Computed values

Ta2Mo3 (#166) was studied in PET-OMat-S (machine-learned potential), where its volume per atom equals 16.7 Å³ per atom. Sc2HfIr2 (#164) was studied in PET-MAD-S 1.6 (machine-learned potential), where its wavenumber of the lowest-lying optical phonon at the Brillouin zone centre (negative if imaginary) equals 117.2 cm⁻¹. C16 Zr2Ni (#140) (+2.25% uniaxial strain along [110], other dimensions held) was studied in AM05, where its DOS near E_F (about ±0.2 eV) equals 1.110 states/eV per atom. Within HSE, HgBeZn2S2Se2 (#3) is found to have a wavenumber of the lowest-lying optical phonon at the Brillouin zone centre (negative if imaginary) of 49.84 cm⁻¹.